Computed values

Calculations on a Zn atom (bonded to 4 O at 1.93 to 2.07 Å) in amorphous Ga-Zn oxide (Ga:Zn = 1:2) (defect-free, quenched sample 6) with LAK on r²SCAN geometries (remark: such values missed their lab check; a learned potential made the glass) yield a zinc-67 quadrupolar coupling C_Q of 21.4 MHz.

With LAK on r²SCAN geometries, we obtain for a Zn atom (bonded to 4 O; 3.42 Å from the defect) at an O vacancy (charge 0; the missing O was bonded to 2 In and 2 Zn; nearest metals In at 1.6 Å, Zn at 1.8 Å, In at 2.3 Å, Zn at 2.5 Å and Zn at 3.4 Å) in a-In–Ga–Zn–O with cation ratio In:Ga:Zn = 2:1:3 (remark: such values missed their lab check; a learned potential made the glass) a zinc-67 quadrupolar coupling C_Q of 18.9 MHz.

Calculations on a Zn atom (bonded to 4 O at 1.89 to 2.21 Å) in amorphous Ga-Zn-O with Ga:Zn = 1:1 (defect-free quenched configuration #4) with r²SCAN with semicore states (remark: such values missed their lab check; a learned potential made the glass) yield a zinc-67 quadrupolar coupling C_Q of -35.6 MHz.

Calculations on a Zn atom (bonded to 3 O; 1.15 Å from the defect) at an O vacancy (charge 0; the missing O was bonded to 4 Zn; nearest metals Zn at 1.2 Å, Zn at 1.5 Å, Zn at 2.6 Å, Zn at 3.0 Å and Zn at 3.0 Å) in amorphous In-Zn-O with In:Zn = 1:3 with r²SCAN (remark: such values missed their lab check; a learned potential made the glass; it may ionize in a larger cell; includes a lasting rearrangement of the glass) yield a zinc-67 quadrupolar coupling C_Q of -14.3 MHz and an electric field gradient asymmetry parameter of 0.38.

Calculations on a Zn atom (bonded to 4 O; 3.33 Å from the defect) at interstitial H (charge +1; as a hydroxyl; nearest metals Zn at 2.3 Å, Zn at 2.3 Å, Zn at 2.5 Å, Zn at 2.6 Å and Zn at 2.6 Å) in amorphous Ga-Zn-O with Ga:Zn = 1:5 with LAK on r²SCAN geometries (remark: such values missed their lab check; a learned potential made the glass) yield a zinc-67 quadrupolar coupling C_Q of 24.2 MHz.

Calculations on a Zn atom (neighbours O at 1.95, 1.96 and 2.00 Å; H at 1.58 Å; nearest metal Zn at 2.81 Å; 1.58 Å from the defect) at an O vacancy with one H 4.2 Å away (charge -1; as H on metal; the missing O was bonded to 4 Zn; the metals nearest to the vacant site are Zn at 1.5 Å, Zn at 1.7 Å, In at 2.1 Å, Zn at 2.7 Å and Zn at 3.3 Å) in a-In–Ga–Zn–O with cation ratio In:Ga:Zn = 1:1:4 with LAK on r²SCAN geometries (remark: such values missed their lab check; a learned potential made the glass; it may ionize in a larger cell; metals trap two of the electrons, and in HSE06 such forms are almost never as stable as charge +1; the sign means little, as η is near 1) yield a zinc-67 quadrupolar coupling C_Q of 14.5 MHz and an electric field gradient asymmetry parameter of 0.99.

Calculations on a Zn atom (bonded to 5 O; 3.34 Å from the defect) at an O vacancy holding one H (charge +1; as H on metal; the missing O was bonded to 2 Ga and 1 Zn; nearest metals Ga at 1.8 Å, Ga at 1.9 Å, Zn at 2.2 Å, Ga at 2.9 Å and Zn at 3.4 Å) in amorphous In-Ga-Zn oxide (In:Ga:Zn = 1:3:2) with LAK on r²SCAN geometries (remark: such values missed their lab check; a learned potential made the glass) yield a zinc-67 quadrupolar coupling C_Q of -15.9 MHz.

Calculations on a Zn atom (bonded to 4 O at 1.92 to 1.98 Å) in amorphous In-Zn-O with In:Zn = 1:5 (defect-free quenched configuration #6) with LAK on r²SCAN geometries (remark: such values missed their lab check; a learned potential made the glass) yield a zinc-67 quadrupolar coupling C_Q of -8.4 MHz.

Calculations on a Zn atom (bonded to 4 O at 1.94 to 2.11 Å) in amorphous Ga-Zn-O with Ga:Zn = 5:1 (defect-free quenched configuration #4) with r²SCAN with semicore states (remark: such values missed their lab check; a learned potential made the glass) yield a zinc-67 quadrupolar coupling C_Q of 23.7 MHz.

With r²SCAN with semicore states, we obtain for a Zn atom (bonded to 4 O at 1.90 to 2.05 Å) in amorphous In-Zn-O with In:Zn = 1:2 (defect-free quenched configuration #3) (remark: such values missed their lab check; a learned potential made the glass) a zinc-67 quadrupolar coupling C_Q of 22.0 MHz.

With HSE06 on r²SCAN geometries, we obtain for a Zn atom (bonded to 4 O; 2.43 Å from the defect) at an O vacancy (charge +2; the missing O was bonded to 1 Ga and 2 Zn; nearest metals Zn at 2.3 Å, Zn at 2.4 Å, Zn at 2.9 Å, Ga at 3.0 Å and Ga at 3.1 Å) in a-In–Ga–Zn–O with cation ratio In:Ga:Zn = 1:3:6 (remark: such values missed their lab check; a learned potential made the glass; includes a lasting rearrangement of the glass) a zinc-67 quadrupolar coupling C_Q of 38.4 MHz.

Calculations on a Zn atom (bonded to 4 O and 1 H; to 4 O without the defect; 1.89 Å from the defect) at an O vacancy holding one H (charge -1; as H on metal; the missing O was bonded to 2 Ga and 2 Zn; nearest metals Ga at 1.6 Å, Zn at 1.7 Å, Zn at 2.0 Å, Ga at 2.5 Å and Zn at 3.4 Å) in a-InGaZnO4 model prepared by cooling at 3 K/ps with r²SCAN (remark: such values missed their lab check; a learned potential made the glass; it may ionize in a larger cell; metals trap two of the electrons, and in HSE06 such forms are almost never as stable as charge +1) yield a zinc-67 quadrupolar coupling C_Q of -15.5 MHz and an electric field gradient asymmetry parameter of 0.36.

Calculations on a Zn atom (bonded to 4 O; 3.83 Å from the defect) at an O vacancy holding one H (charge +1; as H on metal; the missing O was bonded to 1 In and 2 Zn; nearest metals Zn at 1.9 Å, Zn at 1.9 Å, In at 2.8 Å, Ga at 3.2 Å and Ga at 3.4 Å) in a-In–Ga–Zn–O with cation ratio In:Ga:Zn = 1:1:2 with HSE06 on r²SCAN geometries (remark: such values missed their lab check; a learned potential made the glass) yield a zinc-67 quadrupolar coupling C_Q of 48.5 MHz.

With LAK on r²SCAN geometries, we obtain for a Zn atom (with a share of the trapped electrons; neighbours O at 1.99, 2.00 and 2.06 Å; nearest metal Ga at 2.56 Å; 4.32 Å from the defect) at interstitial H (charge -1; as a hydroxyl; nearest metals Ga at 2.4 Å, Ga at 2.4 Å, Ga at 2.7 Å, Zn at 2.8 Å and Ga at 3.1 Å) in amorphous Ga-Zn-O with Ga:Zn = 2:1 (remark: such values missed their lab check; a learned potential made the glass; metals trap two of the electrons; includes a lasting rearrangement of the glass; the sign means little, as η is near 1) a zinc-67 quadrupolar coupling C_Q of -13.4 MHz and an electric field gradient asymmetry parameter of 0.91.

Calculations on a Zn atom (bonded to 4 O and 1 H; to 4 O without the defect; 2.07 Å from the defect) at an O vacancy holding one H (charge -1; as H on metal; the missing O was bonded to 4 Zn; nearest metals Zn at 1.8 Å, Zn at 1.9 Å, Zn at 2.1 Å, Zn at 2.1 Å and Ga at 3.5 Å) in amorphous In-Ga-Zn oxide (In:Ga:Zn = 5:1:6) with LAK on r²SCAN geometries (remark: such values missed their lab check; a learned potential made the glass; it may ionize in a larger cell; metals trap two of the electrons, and in HSE06 such forms are almost never as stable as charge +1) yield a zinc-67 quadrupolar coupling C_Q of 22.5 MHz.

Calculations on a Zn atom (bonded to 4 O; 2.49 Å from the defect) at interstitial H (charge -1; as a hydroxyl; nearest metals In at 2.5 Å, Zn at 2.5 Å, In at 2.6 Å, In at 2.7 Å and In at 3.0 Å) in amorphous In-Zn oxide (In:Zn = 2:1) with LAK on r²SCAN geometries (remark: such values missed their lab check; a learned potential made the glass; it may ionize in a larger cell; metals trap two of the electrons, and in HSE06 such forms are almost never as stable as charge +1) yield a zinc-67 quadrupolar coupling C_Q of 14.8 MHz.